Computed values

Calculations on Lu on Hf's site in monoclinic HfO2 [P21/c] (charge +1, spin 1, about C1 symmetry, nucleus: O with 3 Hf at 2.05 to 2.15 Å, 2.66 Å from the atom with the most spin) with DD-PBE0 on HSE06 geometries (remark: a lower, rearranged state exists) yield an isotropic ¹⁷O HFCC of -5.13 MHz, a ¹⁷O anisotropic HFCC A_aniso (A∥ = A_iso + 2A_aniso) of -5.90 MHz and a spin density integrated over the atom's Voronoi cell of 0.070 electrons.

Calculations on the F_O–N_O center in ZrHfO4 [Pc] (polar orthorhombic phase, Hf and Zr in alternate (001) planes, charge +1, spin 1/2, on the O site with 1 Hf and 2 Zr at a mean 2.11 Å and the O site with 2 Hf and 1 Zr at a mean 2.11 Å, about C1 symmetry, nucleus: O with 2 Hf at 2.04 to 2.17 Å and 1 Zr at 2.16 Å, 2.63 Å from the atom with the most spin) with HSE06 (remark: this charge is never the stable one) yield an isotropic ¹⁷O HFCC of -17.1 MHz, a ¹⁷O anisotropic HFCC A_aniso (A∥ = A_iso + 2A_aniso) of -8.08 MHz, an e²qQ/h for ¹⁷O of 1.76 MHz, a quadrupolar asymmetry parameter η_Q of 0.29, a spin density integrated over the atom's Voronoi cell of 0.047 electrons and an atomic s spin population ρ_s (PAW sphere) of 0.002 electrons.

Calculations on the N_O–Ga_i center in monoclinic Ga2O3 (charge +1, spin 1/2, on the O site with 3 Ga at a mean 1.87 Å, about Cs symmetry, nucleus: O with 4 Ga at 1.95 to 2.06 Å, 1.95 Å from the atom with the most spin, mean of 2 alike) with DD-PBE0 on HSE06 geometries (remark: this charge is never the stable one) yield an isotropic ¹⁷O HFCC of -78.4 MHz, a ¹⁷O anisotropic HFCC A_aniso (A∥ = A_iso + 2A_aniso) of -11.4 MHz, an e²qQ/h for ¹⁷O of -1.14 MHz and a spin density integrated over the atom's Voronoi cell of 0.075 electrons.

With DD-PBE0 on HSE06 geometries, we obtain for Ni on Ge's site in rutile GeO2 [P42/mnm] (charge -1, spin 1/2, about D2h symmetry, nucleus: O with 3 Ge at 1.86 to 1.89 Å, 4.38 Å from the atom with the most spin, mean of 2 alike) an isotropic ¹⁷O HFCC of -9.20 MHz, a ¹⁷O anisotropic HFCC A_aniso (A∥ = A_iso + 2A_aniso) of -1.13 MHz, an e²qQ/h for ¹⁷O of 7.78 MHz and a spin density integrated over the atom's Voronoi cell of 0.006 electrons.

Calculations on a vacancy of O next to a vacancy of Si in ZrSiO4 [I41/amd] (charge -3, spin 1/2, about Cs symmetry, nucleus: O with 1 Si at 1.62 Å and 2 Zr at 2.15 to 2.25 Å, 2.15 Å from the atom with the most spin) with DD-PBE0 on HSE06 geometries yield an isotropic ¹⁷O HFCC of -33.9 MHz, a ¹⁷O anisotropic HFCC A_aniso (A∥ = A_iso + 2A_aniso) of -1.63 MHz, an e²qQ/h for ¹⁷O of -2.72 MHz and a spin density integrated over the atom's Voronoi cell of 0.019 electrons.

With r2SCAN on HSE06 geometries, we obtain for the Ge_Al–Ge_Al center in α-Al2O3 [R-3c] (charge -1, spin 1/2, about C1 symmetry, nucleus: O with 3 Al at 1.83 to 1.94 Å and 1 Ge at 2.05 Å, 2.05 Å from the atom with the most spin) (remark: this charge is never the stable one; in a test radical the isotropic part was over 25% off the all-electron value) an isotropic ¹⁷O HFCC of -135 MHz and a ¹⁷O anisotropic HFCC A_aniso (A∥ = A_iso + 2A_aniso) of -20.7 MHz.

Calculations on the point defect Tc_Si in alpha-quartz SiO2 (charge -1, spin 2, about C2 symmetry, nucleus: O with 2 Si at 1.61 to 1.63 Å, 4.24 Å from the atom with the most spin, mean of 2 alike) with PBEsol on HSE06 geometries yield an isotropic ¹⁷O HFCC of -0.88 MHz, a ¹⁷O anisotropic HFCC A_aniso (A∥ = A_iso + 2A_aniso) of -0.38 MHz, an e²qQ/h for ¹⁷O of -4.48 MHz and a spin density integrated over the atom's Voronoi cell of 0.008 electrons.

With DD-PBE0 on HSE06 geometries, we obtain for the point defect Na_Mg in rock-salt MgO (charge 0, spin 1/2, about Cs symmetry, nucleus: O with 6 Mg at 2.09 to 2.14 Å, 2.88 Å from the atom with the most spin) (remark: HSE06, which gave the structure, may spread the hole too far; its structure isn't quite that of the measured centre) an isotropic ¹⁷O HFCC of -4.61 MHz, a ¹⁷O anisotropic HFCC A_aniso (A∥ = A_iso + 2A_aniso) of -9.26 MHz, an e²qQ/h for ¹⁷O of -1.24 MHz and a spin density integrated over the atom's Voronoi cell of 0.052 electrons.

With r2SCAN on HSE06 geometries, we obtain for the Al_Zr–Ge_Zr center in baddeleyite (ZrO2) (charge 0, spin 1/2, about C1 symmetry, nucleus: O with 4 Zr at 2.13 to 2.29 Å, 2.83 Å from the atom with the most spin) (remark: a lower, rearranged state exists; in a test radical the isotropic part was over 25% off the all-electron value) an isotropic ¹⁷O HFCC of -3.94 MHz and a ¹⁷O anisotropic HFCC A_aniso (A∥ = A_iso + 2A_aniso) of -3.11 MHz.

With DD-PBE0 on HSE06 geometries, we obtain for interstitial N in wurtzite ZnO [P63mc] (charge 0, spin 1/2, about Cs symmetry, nucleus: O with 4 Zn at 1.95 to 1.98 Å, 2.99 Å from the atom with the most spin, mean of 2 alike) an isotropic ¹⁷O HFCC of -5.22 MHz, a ¹⁷O anisotropic HFCC A_aniso (A∥ = A_iso + 2A_aniso) of -1.42 MHz, an e²qQ/h for ¹⁷O of 1.16 MHz and a spin density integrated over the atom's Voronoi cell of 0.007 electrons.

With r2SCAN on HSE06 geometries, we obtain for Os on Ti's site in tetragonal SrTiO3 [I4/mcm] (charge -1, spin 1/2, about C4h symmetry, nucleus: O with 2 Ti at 1.92 to 1.99 Å and 2 Sr at 2.66 to 2.71 Å, 4.4 Å from the atom with the most spin, mean of 8 alike) (remark: some of the distortion may be the host's own; in a test radical the isotropic part was over 25% off the all-electron value) an isotropic ¹⁷O HFCC of -0.30 MHz and a ¹⁷O anisotropic HFCC A_aniso (A∥ = A_iso + 2A_aniso) of -0.19 MHz.

Calculations on the point defect Ni_Ti in rutile TiO2 [P42/mnm] (charge -1, spin 1/2, about C2h symmetry, nucleus: O with 2 Ti at 1.87 to 2.02 Å and 1 Ni at 1.91 Å, 1.91 Å from the atom with the most spin, mean of 4 alike) with r2SCAN on HSE06 geometries (remark: in a test radical the isotropic part was over 25% off the all-electron value) yield an isotropic ¹⁷O HFCC of -8.87 MHz and a ¹⁷O anisotropic HFCC A_aniso (A∥ = A_iso + 2A_aniso) of 3.30 MHz.

With r2SCAN on HSE06 geometries, we obtain for the Si_Y–H_i center in C-type Y2O3 (charge +1, spin 1/2, on the Y site with 6 O at a mean 2.28 Å, about C1 symmetry, nucleus: O with 1 Si at 1.66 Å and 3 Y at 2.37 to 2.68 Å, 1.66 Å from the atom with the most spin) (remark: this charge is never the stable one; in a test radical the isotropic part was over 25% off the all-electron value) an isotropic ¹⁷O HFCC of -43.6 MHz and a ¹⁷O anisotropic HFCC A_aniso (A∥ = A_iso + 2A_aniso) of -8.25 MHz.

With PBEsol on HSE06 geometries, we obtain for the Y_Hf–Y_Hf center in HfSiO4 [I41/amd] (charge 0, spin 1, about C2h symmetry, nucleus: O with 1 Si at 1.61 Å, 1 Y at 2.20 Å and 1 Hf at 2.23 Å, 2.91 Å from the atom with the most spin, mean of 4 alike) an isotropic ¹⁷O HFCC of -1.60 MHz, a ¹⁷O anisotropic HFCC A_aniso (A∥ = A_iso + 2A_aniso) of -3.50 MHz and a spin density integrated over the atom's Voronoi cell of 0.046 electrons.

With HSE06, we obtain for the Mg_In–Ti_In center in bixbyite In2O3 (charge +1, spin 1/2, on the In site with 6 O at a mean 2.18 Å and the In site with 6 O at a mean 2.19 Å, about C1 symmetry, nucleus: O with 1 Ti at 1.93 Å, 1 In at 2.36 Å and 1 Mg at 2.48 Å, with the most spin) (remark: a lower, rearranged state exists) an isotropic ¹⁷O HFCC of -57.3 MHz, a ¹⁷O anisotropic HFCC A_aniso (A∥ = A_iso + 2A_aniso) of -101 MHz, an e²qQ/h for ¹⁷O of -10.3 MHz, a quadrupolar asymmetry parameter η_Q of 0.22, a spin density integrated over the atom's Voronoi cell of 0.656 electrons and an atomic s spin population ρ_s (PAW sphere) of 0.012 electrons.